## Lu₂Pt (010) in Pnma, no. 62, d_slab = 6.9 Å
HSEsol results
DOS within ~0.4 eV of E_F: 0.786 states/eV per atom

## Sr₂Pd₄Sn₃As in P4̄m2, no. 115, neutral Sn on the Pd site (Sn_{Pd}) (site 2 of 3), 30-atom simulation cell
optPBE-vdW results
DOS within ~0.4 eV of E_F: 0.468 states/eV per atom

## Ba₂AlTe₄ in P2₁/m, no. 11, neutral Al monovacancy (V_{Al}), 28-atom simulation cell
DFT (r2SCAN) results
remark: doubtful
DOS within ~0.4 eV of E_F: 0.685 states/eV per atom

## InSbTe3 in Cm
DFT (LDA) results
DOS within ~0.4 eV of E_F: 0.254 states/eV per atom

## NiRhF₆ in P312, no. 149, neutral F monovacancy (V_{F}), 24-atom simulation cell
DFT (PBEsol) results
remark: doubtful: the moment doesn't fit the electron count, so bands are partly filled on this k-mesh
DOS within ~0.4 eV of E_F: 0.744 states/eV per atom
DOS spin polarization near E_F: -28.44 %
net μ_spin per cell: 7.294 μ_B
largest on-site spin moment: 1.674 μ_B

## Ti₂IrPtCu₂Al₂ in P4̄m2, no. 115, Si-on-Al substitution (Si_{Al}), substituted fraction x = 1/8
hybrid DFT (HSE06) results
DOS within ~0.4 eV of E_F: 0.391 states/eV per atom

## Mg₂YPd₃ in P4/mmm, no. 123, neutral Y monovacancy (V_{Y}), 24-atom simulation cell
DFT (LDA) results
DOS within ~0.4 eV of E_F: 0.413 states/eV per atom

## VMo₅Ge₂ in P4̄m2, no. 115, neutral vanadium on the Mo site (next to 4 Ge, 8 Mo and 2 V), 32-atom simulation cell
DFT (LDA) results
DOS within ~0.4 eV of E_F: 0.516 states/eV per atom

## IrCo₂Ga in F4̄3m, no. 216, Mn-on-Co substitution (Mn_{Co}) (next to 4 Co and 4 Ir), x_Mn = 25%
DFT (LDA) results
DOS within ~0.4 eV of E_F: 0.910 states/eV per atom
DOS spin polarization near E_F: -17.11 %
net μ_spin per cell: 7.526 μ_B
largest on-site spin moment: 2.894 μ_B

## Sr2Ag4In3Al in P-4m2, neutral In vacancy (4-fold site), 30-atom cell
DFT (r2SCAN) results
DOS within ~0.4 eV of E_F: 0.487 states/eV per atom

## Ca₂BN in C2/m, no. 12
AM05 results
DOS within ~0.4 eV of E_F: 0.339 states/eV per atom

## Sr₂AuAg₃Al₄ in P4̄m2, no. 115, neutral interstitial He (Heᵢ), 30-atom simulation cell
TASK results
DOS within ~0.4 eV of E_F: 0.384 states/eV per atom